Calculated properties

Calculations on manganese(II) hexacyanoruthenate(II) (P-31m) with DFT (r2SCAN) yield a phonon mean free path at 50% cumulative lattice thermal conductivity at 300 K (BTE, r2SCAN) of 22.0 nm and a 4-phonon to total scattering rate ratio for heat-carrying modes (phonon BTE, r2SCAN, 300 K) of 34.0 %.
With DFT (r2SCAN), we obtain for the strontium zirconium oxide Sr4Zr3O10 (Pbca) a phonon mean free path at 50% cumulative lattice thermal conductivity at 300 K (BTE, r2SCAN) of 23.7 nm, an average LTC at 300 K excluding isotope scattering, from r2SCAN Boltzmann transport calculations of 2.21 W/mK and a 4-phonon to total scattering rate ratio for heat-carrying modes (phonon BTE, r2SCAN, 300 K) of 8.7 %.
With DFT (r2SCAN), we obtain for Na2LiTaNb2O6 (Cmcm) a phonon mean free path at 50% cumulative lattice thermal conductivity at 300 K (BTE, r2SCAN) of 40.1 nm, an average LTC at 300 K excluding isotope scattering, from r2SCAN Boltzmann transport calculations of 12.70 W/mK and a 4-phonon to total scattering rate ratio for heat-carrying modes (phonon BTE, r2SCAN, 300 K) of 5.8 %.
With DFT (r2SCAN), we obtain for CuHgInTe3 (P21) a phonon mean free path at 50% cumulative lattice thermal conductivity at 300 K (BTE, r2SCAN) of 61.6 nm, an average LTC at 300 K excluding isotope scattering, from r2SCAN Boltzmann transport calculations of 1.18 W/mK and a four-phonon contribution to the total scattering rate of heat-carrying phonons at 300 K (r2SCAN) of 23 %.
Calculations on the zinc cobalt sulfide ZnCoS2 (Pmc21) with DFT (r2SCAN) yield a phonon mean free path at 50% cumulative lattice thermal conductivity at 300 K (BTE, r2SCAN) of 345.8 nm and a 4-phonon to total scattering rate ratio for heat-carrying modes (phonon BTE, r2SCAN, 300 K) of 18.3 %.
With DFT (r2SCAN), we obtain for the chromium rhodium oxide CrRh3O6 (R-3) a phonon mean free path at 50% cumulative lattice thermal conductivity at 300 K (BTE, r2SCAN) of 211.9 nm and a 4-phonon to total scattering rate ratio for heat-carrying modes (phonon BTE, r2SCAN, 300 K) of 2.0 %.
Calculations on Mg3VS4 (R-3m) with r²SCAN+rVV10 yield a phonon mean free path at 50% cumulative lattice thermal conductivity at 300 K (BTE, r2SCAN) of 17.1 nm and a 4-phonon to total scattering rate ratio for heat-carrying modes (phonon BTE, r2SCAN, 300 K) of 16.0 %.
Calculations on monoclinic gadolinium orthoniobate with DFT (r2SCAN) yield a phonon mean free path at 50% cumulative lattice thermal conductivity at 300 K (BTE, r2SCAN) of 18.9 nm, a 4-phonon to total scattering rate ratio for heat-carrying modes (phonon BTE, r2SCAN, 300 K) of 8.8 % and a κ_lat/α_linear (r2SCAN, 300 K) of 0.44 MW/m.
Calculations on the niobium rhodium germanide NbRhGe (P-62m) with r²SCAN+rVV10 yield a phonon mean free path at 50% cumulative lattice thermal conductivity at 300 K (BTE, r2SCAN) of 29.9 nm and a 4-phonon to total scattering rate ratio for heat-carrying modes (phonon BTE, r2SCAN, 300 K) of 4.4 %.
Calculations on Gd2ZrO5 (Cmcm) with DFT (r2SCAN) yield a phonon mean free path at 50% cumulative lattice thermal conductivity at 300 K (BTE, r2SCAN) of 60.4 nm and a 4-phonon to total scattering rate ratio for heat-carrying modes (phonon BTE, r2SCAN, 300 K) of 5.7 %.
With DFT (r2SCAN), we obtain for Sc2IrO6 (P42/mnm) a phonon mean free path at 50% cumulative lattice thermal conductivity at 300 K (BTE, r2SCAN) of 66.0 nm and a 4-phonon to total scattering rate ratio for heat-carrying modes (phonon BTE, r2SCAN, 300 K) of 4.1 %.
With DFT (r2SCAN), we obtain for MgCo2O4 (P4122) a phonon mean free path at 50% cumulative lattice thermal conductivity at 300 K (BTE, r2SCAN) of 151.4 nm, a 4-phonon to total scattering rate ratio for heat-carrying modes (phonon BTE, r2SCAN, 300 K) of 3.5 % and a κ_lat/α_linear (r2SCAN, 300 K) of 5.19 MW/m.
Calculations on GeRe2O6 (Pbcn) with DFT (r2SCAN) yield a phonon mean free path at 50% cumulative lattice thermal conductivity at 300 K (BTE, r2SCAN) of 104.8 nm and a 4-phonon to total scattering rate ratio for heat-carrying modes (phonon BTE, r2SCAN, 300 K) of 1.0 %.
With DFT (r2SCAN), we obtain for Cs6K4Pd3Pt2C10 (C2/m) a phonon mean free path at 50% cumulative lattice thermal conductivity at 300 K (BTE, r2SCAN) of 9.2 nm, an average LTC at 300 K excluding isotope scattering, from r2SCAN Boltzmann transport calculations of 3.31 W/mK and a 4-phonon to total scattering rate ratio for heat-carrying modes (phonon BTE, r2SCAN, 300 K) of 21.4 %.
With DFT (r2SCAN), we obtain for Mg3IrO6 (R-3) a phonon mean free path at 50% cumulative lattice thermal conductivity at 300 K (BTE, r2SCAN) of 42.8 nm, a 4-phonon to total scattering rate ratio for heat-carrying modes (phonon BTE, r2SCAN, 300 K) of 4.9 % and a κ_lat/α_linear (r2SCAN, 300 K) of 0.59 MW/m.
With DFT (r2SCAN), we obtain for GdYH2O2 (P4/nmm) a phonon mean free path at 50% cumulative lattice thermal conductivity at 300 K (BTE, r2SCAN) of 128.2 nm and a 4-phonon to total scattering rate ratio for heat-carrying modes (phonon BTE, r2SCAN, 300 K) of 3.2 %.
Calculations on Mn2Ga2S5 (P-3m1) with r²SCAN+rVV10 yield a phonon mean free path at 50% cumulative lattice thermal conductivity at 300 K (BTE, r2SCAN) of 32.6 nm and a 4-phonon to total scattering rate ratio for heat-carrying modes (phonon BTE, r2SCAN, 300 K) of 10.7 %.
With DFT (r2SCAN), we obtain for SrLu3AlSiO9 (P21/c) a phonon mean free path at 50% cumulative lattice thermal conductivity at 300 K (BTE, r2SCAN) of 34.9 nm, an average LTC at 300 K excluding isotope scattering, from r2SCAN Boltzmann transport calculations of 1.91 W/mK and a 4-phonon to total scattering rate ratio for heat-carrying modes (phonon BTE, r2SCAN, 300 K) of 11.0 %.
With r²SCAN+rVV10, we obtain for CuAu3Ga3AlTe8 (P-4) a phonon mean free path at 50% cumulative lattice thermal conductivity at 300 K (BTE, r2SCAN) of 5.4 nm, an average LTC at 300 K excluding isotope scattering, from r2SCAN Boltzmann transport calculations of 0.43 W/mK and a 4-phonon to total scattering rate ratio for heat-carrying modes (phonon BTE, r2SCAN, 300 K) of 30.5 %.
Calculations on Ca6CBi2 (P-3m1) with DFT (r2SCAN) yield a phonon mean free path at 50% cumulative lattice thermal conductivity at 300 K (BTE, r2SCAN) of 7.7 nm and a 4-phonon to total scattering rate ratio for heat-carrying modes (phonon BTE, r2SCAN, 300 K) of 10.7 %.
Calculations on KNa8V3O3S9 (Cc) with DFT (r2SCAN) yield a phonon mean free path at 50% cumulative lattice thermal conductivity at 300 K (BTE, r2SCAN) of 10.6 nm and a 4-phonon to total scattering rate ratio for heat-carrying modes (phonon BTE, r2SCAN, 300 K) of 24.7 %.
Calculations on SnGeTe2 (P2/m) with r²SCAN+rVV10 yield a phonon mean free path at 50% cumulative lattice thermal conductivity at 300 K (BTE, r2SCAN) of 50.4 nm and a 4-phonon to total scattering rate ratio for heat-carrying modes (phonon BTE, r2SCAN, 300 K) of 7.2 %.
With r²SCAN+rVV10, we obtain for the lead platinum selenide PbPtSe3 (P21/m) a phonon mean free path at 50% cumulative lattice thermal conductivity at 300 K (BTE, r2SCAN) of 24.1 nm and a 4-phonon to total scattering rate ratio for heat-carrying modes (phonon BTE, r2SCAN, 300 K) of 8.2 %.
With r²SCAN+rVV10, we obtain for beryllium dichloride (P42/nmc) a phonon mean free path at 50% cumulative lattice thermal conductivity at 300 K (BTE, r2SCAN) of 16.5 nm, an average LTC at 300 K excluding isotope scattering, from r2SCAN Boltzmann transport calculations of 3.24 W/mK, a 4-phonon to total scattering rate ratio for heat-carrying modes (phonon BTE, r2SCAN, 300 K) of 10.0 % and a κ_lat along the highest-conductivity axis (T = 300 K, r2SCAN+rVV10) of 4.5 W/mK.